Simulation summary

When a Ga atom (bonded to 4 O; 3.60 Å from the defect) at an O vacancy holding two H (charge 0; as two H on metals; the missing O was bonded to 2 In, 1 Ga and 1 Zn; nearest metals In at 2.1 Å, Zn at 2.2 Å, Ga at 2.3 Å, In at 2.6 Å and Zn at 3.0 Å) in amorphous InGaZnO4 is calculated with HSE06 on r2SCAN geometries (remark: such values missed their lab check; a learned potential made the glass), the ⁷¹Ga C_Q is 7.6 MHz.